DFT results

AlSnNbO6 in P42nm
functional: SCAN
E_f: -2.64 eV per atom

monoclinic C2H4B7N7 in Pm, monoclinic
functional: r2SCAN+rVV10
E_f: -1.04 eV per atom

tetragonal BaGe2Te5 in I-42d, tetragonal
functional: r2SCAN+rVV10
E_f: -0.52 eV per atom

cubic Nb3N4 in Pm-3m, cubic
functional: DFT (r2SCAN)
E_f: -1.08 eV per atom

cubic Cs4CdGa12Sb6P4 in I-43m, cubic
functional: DFT (r2SCAN)
E_f: -0.40 eV per atom

orthorhombic Hg(IO3)2 in Pca21, orthorhombic
functional: r2SCAN+rVV10
E_f: -0.40 eV per atom

tetragonal Li2NiSi2 in I41/amd, tetragonal
functional: hybrid DFT (HSE06)
E_f: -0.29 eV per atom

InSb2Se in C2/m
functional: optB86b-vdW
E_f: -0.18 eV per atom

rhombohedral In3SbO6 in R-3, rhombohedral
functional: DFT (r2SCAN)
E_f: -1.55 eV per atom

tetragonal AlReO4 in I-4m2, tetragonal
functional: DFT (r2SCAN)
E_f: -2.19 eV per atom

tetragonal Mo2S in P4/nmm, tetragonal
functional: DFT (r2SCAN)
E_f: -0.24 eV per atom

trigonal Hf2(CN2)N2 in P-3m1, trigonal
functional: DFT (r2SCAN)
E_f: -1.29 eV per atom

monoclinic MoTeSe in Pm, monoclinic
functional: r2SCAN+rVV10
E_f: -0.51 eV per atom

tetragonal Hf4SnGe3Te4 in P-42m, tetragonal
functional: DFT (r2SCAN)
E_f: -0.69 eV per atom

orthorhombic LiAl3SnSb2 in Imm2, orthorhombic
functional: DFT (r2SCAN)
E_f: -0.23 eV per atom

hexagonal YIn2Ga3O9 in P63cm, hexagonal
functional: DFT (r2SCAN)
E_f: -2.30 eV per atom

rhombohedral Bi4S in R-3m, rhombohedral
functional: DFT (r2SCAN)
E_f: 0.14 eV per atom

orthorhombic Be2BO2(BO3) in Ima2, orthorhombic
functional: DFT (r2SCAN)
E_f: -2.75 eV per atom

orthorhombic Sn2OIF in Ama2, orthorhombic
functional: DFT (r2SCAN)
E_f: -1.39 eV per atom

tetragonal TlSb2O6 in P42/mnm, tetragonal
functional: DFT (r2SCAN)
E_f: -1.26 eV per atom

tetragonal Sc3TiRh4AsTe3 in P-42m, tetragonal
functional: DFT (r2SCAN)
E_f: -1.11 eV per atom

hexagonal Sc3BiSb2 in P63/mmc, hexagonal
functional: DFT (r2SCAN)
E_f: -1.03 eV per atom

rhombohedral Li12B4O3N in R3m, rhombohedral, spin-restricted
functional: DFT (r2SCAN)
E_f: -0.92 eV per atom

Ca3Rh in C2/m
functional: vdW-DF-cx
E_f: -0.17 eV per atom

Pb6TeO6F6 in R-3
functional: DFT (r2SCAN)
E_f: -1.82 eV per atom

Sc4CON2 in P4/mmm
functional: DFT (r2SCAN)
E_f: -2.10 eV per atom

CsCl-type CaPd in Pm-3m, cubic
functional: DFT (r2SCAN)
E_f: -0.66 eV per atom

rhombohedral Ba3GaN3 in R-3c, rhombohedral
functional: DFT (r2SCAN)
E_f: -0.63 eV per atom

Hf3BeB5 in P-62m
functional: DFT (r2SCAN)
E_f: -0.96 eV per atom

orthorhombic LuPd2Ag2 in Cmmm, orthorhombic
functional: DFT (r2SCAN)
E_f: -0.59 eV per atom

tetragonal PbSe in I41/amd, tetragonal
functional: r2SCAN+rVV10
E_f: -0.64 eV per atom
experimental value: PbSe (Fm-3m): formation enthalpy = -102.93 kJ/mol

rhombohedral Cr3VO6 in R32, rhombohedral
functional: r2SCAN+U+rVV10
E_f: -2.42 eV per atom